First-principles data

Within r²SCAN+rVV10, W8SnBi in I4mm, no. 107 (remark: with spin-orbit coupling) is found to have an E_compound − E_competing phases of 112 meV atom⁻¹.

Within r2SCAN meta-GGA, Ni2TiAl in Fm-3m, no. 225 is found to have a magnetic moment per atom of 0.00 μB/atom.

Within r2SCAN meta-GGA, TaMoS in P4/nmm, no. 129 is found to have a mass per unit volume of 9.73 g/cc, a cohesive energy of 5.92 eV/atom and an electronic density of states at the Fermi level N(EF) of 0.603 per eV per atom.

Within r2SCAN meta-GGA, the Hf5ZrN5 (2 0 -1) surface in C2/m, no. 12 is found to have a surface formation energy of 1.72 J m⁻².